DFT results

tetragonal CuBe2GaTe4 [I-4] was studied in r²SCAN with spin-orbit coupling, where its overall weight of one spin axis in the CB-edge spin texture with the r2SCAN meta-GGA equals 50 % and its valence-band-edge valley splitting calculated with r²SCAN equals 0.000 meV.